Compound & Space group & System & Functional & Remark & Result \\
\hline
tetragonal Ta$_{5}$V$_{4}$Co & P4/mmm & - & DFT-PBEsol & - & electronic DOS in a window of about ±0.2 eV centered on the Fermi energy 1.298 states/eV per atom \\
monoclinic Cu$_{2}$PbS$_{3}$ & Cc & - & DFT-PBEsol & - & atomic volume 21 Å3/atom \\
monoclinic C$_{26}$H$_{8}$F$_{4}$N$_{4}$S$_{2}$ & P2$_{1}$/c & at p = 0.5 GPa & DFT (LDA) & doubtful: the gap is so narrow that the bands may be inverted & electron effective mass m* 2.11 m0 \\
monoclinic ordered WS$_{1.5}$Se$_{0.5}$ & Cm & - & r2SCAN+D3(BJ) & - & cell parameter a 12.73 Å; b lattice parameter 3.203 Å; lattice constant c 5.543 Å; density ρ 8.062 g/cc; ⟨d$_{NN}$⟩ 2.424 Å; lattice parameter β (conventional cell) 98.22 deg \\
cubic ZrPdAuIn & F-43m & -2% (111) biaxial strain & vdW-DF-C09 & - & calculated E$_{g}$ 0.0 eV \\
CoRu2Sb & Fm-3m & +3% biaxial strain in the (111) plane & r2SCAN+rVV10 & - & net spin moment 0.6 μ_B/atom \\
Mg2GdAg & I4/mmm & at 3 GPa & vdW-DF2 & - & atomic volume 22 Å3/atom \\
trigonal ordered Hf$_{0.5}$Zr$_{0.5}$SeTe & P-3m1 & -0.5% (0001) biaxial strain & rev-vdW-DF2 & - & electronic DOS in a window of about ±0.4 eV centered on the Fermi energy 0.280 states/eV per atom; ΔE vs. the undeformed cell 0.511 meV per atom; ⟨σ$_{∥}$⟩ (tension positive) -0.543 GPa \\
Ge7C & Pmm2 & +3% biaxial strain in the (010) plane & LAK & - & electronic DOS in a window of about ±0.2 eV centered on the Fermi energy 0.048 states/eV per atom \\
La4SiSbTe2 & Imma & - & DFT-PBEsol & - & atomic volume 32 Å3/atom \\
tetragonal La$_{2}$GaO$_{2}$ & I4/mmm & - & DFT (LDA) & - & formation energy per atom -2.5 eV per atom \\
monoclinic ordered Hf$_{0.5}$ZrTi$_{0.5}$N & Pm & - & SevenNet-l3i5 (machine-learned potential) & - & atomic volume 15 Å3/atom \\
In6S2Te7 & C2/m & - & DFT (r2SCAN) & - & electronic DOS in a window of about ±0.4 eV centered on the Fermi energy 0.316 states/eV per atom \\
orthorhombic TiMnFePt & Pmmm & -2.4% [001] uniaxial strain & DFT (r2SCAN) & doubtful & net spin moment 1.2 μ_B/atom \\
tetragonal CoPtSi$_{4}$ & P4/mmm & - & PET-OMat-S (machine-learned potential) & - & Voigt–Reuss–Hill shear modulus 46.72 GPa; E$_{Hill}$ 127.0 GPa; second-order elastic constant C$_{11}$ 234.9 GPa; second-order elastic constant C$_{12}$ 82.65 GPa; second-order elastic constant C$_{13}$ 129.9 GPa; second-order elastic constant C$_{33}$ 203.7 GPa \\
orthorhombic ordered Cu$_{2}$Cd$_{0.5}$Hg$_{0.5}$SnTe$_{4}$ & Amm2 & - & SCAN0 & - & calculated min. direct gap 1.072 eV \\